According to RPBE//rev-vdW-DF2, the step in which adsorbed NH<sub>3</sub> and adsorbed F react to give adsorbed NH<sub>2</sub> and adsorbed HF on Ni/Si-terminated NiSi(111) (remark: not checked against measurements) has a Δ<sub>r</sub>E for separately adsorbed species of 1.52 eV. According to unimolecular rate theory on PBE0-D3(BJ), gaseous TiI4 (partial pressure 10 Pa in 100 Pa of N<sub>2</sub>) (remark: the same calculation in ωB97M-V missed its lab check on main-group rates) has a log k upper limit (base 10, k in s⁻¹) for total one-step unimolecular decomposition at 100 °C of -15.6, a log k upper limit (base 10, k in s⁻¹) for total one-step unimolecular decomposition at 200 °C of -9.5, a log k upper limit (base 10, k in s⁻¹) for total one-step unimolecular decomposition at 300 °C of -5.7, a log k upper limit (base 10, k in s⁻¹) for total one-step unimolecular decomposition at 400 °C of -3.1 and a temperature for an upper-limit total one-step unimolecular decomposition rate of 0.01 s⁻¹ of 455 °C. At the HSE06 hybrid DFT level, Hf_Zr defect in a free-standing 1T-ZrSe<sub>2</sub> monolayer (remark: a lower bound, as the guest's own compounds aren't counted; not checked against measurements) shows an E^f[D^0] at the Zr-rich limit, with hcp Hf as the Hf reservoir of 0.06 eV and an E^f[D^0] at the Se-rich limit, with hcp Hf as the Hf reservoir of -4.65 eV. At the r2SCAN meta-GGA level, B3 V2 in Cmcm, orthorhombic (remark: not checked against measurements) shows a contribution of open sheets to the total Fermi surface area of 93 %, a closed hole pocket share of the Fermi surface area of 4 % and a fraction of the total Fermi surface area in closed electron pockets of 3 %. According to HSE06-D3(BJ)//r2SCAN+rVV10, the reaction HfI4 → HfI3* + I* (with one of the surface's OH pulled off it and onto the Hf in the product's settled form) on Cu<sub>2</sub>O(100) with 5.6×10¹⁴ cm⁻² bridging OH (copper native oxide model) (simulation cell cross-section 1.43 nm²) (remark: r2SCAN+rVV10 missed its lab check on barriers; a lower path may exist; includes a rearrangement of the surface; the saddle covers only part of the step) has a barrier height measured from the adsorbed state of 0.38 eV. According to RPBE on rescaled rev-vdW-DF2 geometries, W_Al in the topmost plane of θ-CuAl<sub>2</sub>(001) (Al termination) (remark: the same calculation in rev-vdW-DF2 missed its lab check on pure metals) has an E<sub>f</sub>(W_Al) with respect to solid W and Al of 1.77 eV and an impurity segregation energy, E(this site) − E(same site type 4.7 Å deep) of 0.55 eV. At the ωB97X-D3(BJ) level, gaseous Ta(NtBu)(NEt2)2 (name: (tert-butylimido)bis(diethylamido)tantalum) shows a lowest Hirshfeld spin population on one diethylamido ligand of 0.02 and a highest Hirshfeld spin population on one diethylamido ligand of 0.03. At the TASK on r2SCAN+rVV10 geometries level, a wurtzite-phase AlN(0001) layer between two molybdenum (110) contacts held at the same potential (t<sub>FE</sub> = 12 cation layers, Mo (bcc) strained to the FE, abrupt interfaces, single domain) (remark: the same calculation in HSE06 missed its lab check) shows an E<sub>C</sub> − E<sub>F</sub> at the interface that the polarisation points away from of 3.02 eV, an n-type Schottky barrier with polarisation pointing towards the interface of 3.72 eV, a depth of the valence-band maximum below the electrode Fermi level (P away from the interface) of 2.99 eV and a hole Schottky barrier height with polarization pointing toward the interface of 2.30 eV. At the r2SCAN meta-GGA level, F hopping between interstitial positions in Al3 Ti1 in I4/mmm, tetragonal (highest-energy TS for 3D migration, F coordination: 1 Al + 2 Ti) shows a minimum F-Al distance of 1.73 Å, a minimum F-Ti distance of 2.12 Å, a distance between the F atom and the closest Al site of the perfect lattice of 1.25 Å and a F hop length of 1.54 Å. At the HSE06 hybrid DFT level, Si on the N site in wurtzite AlN in P6<sub>3</sub>mc, hexagonal (charge +1, spin 1, about Cs symmetry, nucleus: Si with 4 Al at 2.26 to 2.41 Å, part of the defect and with the most spin) (remark: the isotropic part lacks core polarization) shows an eigenvalue of A(²⁹Si) closest to zero of -51.3 MHz, a ²⁹Si principal hyperfine coupling constant (intermediate in magnitude) of -53.6 MHz and a largest-magnitude principal component of A(²⁹Si) of 59.5 MHz. At the B3LYP-D4/C-PCM with no outer waters level, the monoanion [Zr(C<sub>2</sub>H<sub>3</sub>O<sub>2</sub>)(OH)<sub>4</sub>(H<sub>2</sub>O)]⁻ in water solution (distorted octahedral, singlet, ligand bound by 1 carboxyl O; ligand, in any protonation state: acetate) shows an O-H bond distance (most positive H) of 0.970 Å, a zero-point vibrational energy of 322.2 kJ/mol and a zirconium coordination number (CN) of 6. At the transition-state theory on HSE06-D3(BJ)//r2SCAN+rVV10 level, the reaction O-H* + RuCpEt(CO)2 → O-Ru(C5H5)(CO)2* + C2H6 (RuCpEt(CO)2 = dicarbonyl(cyclopentadienyl)(ethyl)ruthenium) on methylated amorphous SiO<sub>2</sub> with 2.8 × 10¹⁴ Si-CH<sub>3</sub>/cm² and 1.4 × 10¹⁴ OH/cm² (SiOCH model) (A = 1.45 nm², P = 10 Pa) (remark: r2SCAN+rVV10 missed its lab check on sticking probabilities; a lower path may exist; one patch of a glass that a learned potential made; the slab may have a lower form; with estimated vibrations) shows a log₁₀ of the net reaction rate per surface site (s⁻¹) at 150 °C, side reactions ignored of -10.8, a log₁₀ of the net reaction rate per surface site (s⁻¹) at 250 °C, side reactions ignored of -9.0, a log₁₀ of the net reaction rate per surface site (s⁻¹) at 350 °C, side reactions ignored of -7.8 and a log₁₀ of the net reaction rate per surface site (s⁻¹) at 450 °C, side reactions ignored of -6.8. At the PBE0-D3(BJ) level, the gas-phase reaction TiHCl3 → TiHCl2 + Cl shows a Ti-L bond length in the reactant (L = leaving ligand, bound through Cl) of 2.163 Å, a total Wiberg-Mayer bond order to the leaving ligand of 1.07, a relaxed stretching force constant of the bond being broken of 265 N/m, a Q<sub>Bader</sub>(L), L = leaving ligand, reactant geometry of -0.54 e and an electronic dissociation energy to frozen fragments of 432 kJ/mol. At the transition-state theory on rev-vdW-DF2//r2SCAN+rVV10 level, the reaction Hf(NMe2)4 → C8H23HfN4* + H* (by C-H scission; Hf(NMe2)4 = tetrakis(dimethylamido)hafnium) at a full inhibitor layer of pivalic acid (bound by tBuCOOH → C5H9O2* + ½ H2; 3.8 per nm²) on bare Ru(0001) (1.57 nm² cell, gas at 10 Pa) (remark: not checked against measurements; with estimated vibrations) shows a k<sub>B</sub> T² d ln k/dT for the reaction from the adsorbed state at 250 °C of 1.48 eV, a log10 of the first-order rate constant for reaction of the adsorbed species, in s⁻¹, at 250 °C of -5.6, a common logarithm of the rate coefficient for the reverse process (per second) at 250 °C of 7.4 and a log10 of the reaction probability at 250 °C of -20.3. At the HSE06 (partly with r2SCAN force constants) + T-matrix and Boltzmann transport level, W on the Si site in 3C-SiC in F-43m, cubic (charge state +2, free-carrier scattering neglected, defect concentration 1 × 10²⁰ cm⁻³) (remark: the same calculation in r2SCAN missed its lab check on dopants that give free carriers; the defect's scattering is probably a little low; from a small supercell, whose images affect the defect strongly) shows an average phonon-defect relaxation rate 1/τ at 2 THz, force-constant change only of 0.15 ns⁻¹, an average phonon-defect relaxation rate 1/τ at 3 THz, force-constant change only of 0.77 ns⁻¹, an average phonon-defect relaxation rate 1/τ at 4 THz, force-constant change only of 2.5 ns⁻¹, an average phonon-defect relaxation rate 1/τ at 6 THz, force-constant change only of 12 ns⁻¹, an average phonon-defect relaxation rate 1/τ at 8 THz, force-constant change only of 40 ns⁻¹ and an average phonon-defect relaxation rate 1/τ at 12 THz, force-constant change only of 46 ns⁻¹. At the r2SCAN+rVV10 level, an N atom (bonded to 2 C and Hf, and to Si of the surface; one of 2 alike) of intact adsorbed HfCp(NMe2)3 on Si(100)-p(2×2) (clean, buckled dimers) (adsorbed at a surface density of 0.85 × 10¹⁴ per cm²) (remark: partly dissociated, with a bond stretched by over 18%) shows a N–C bond length of 1.48 Å, a N–Hf bond length of 2.46 Å, a N–Si bond length to the surface of 1.86 Å and a height relative to the topmost heavy atom of the surface before adsorption of 1.4 Å.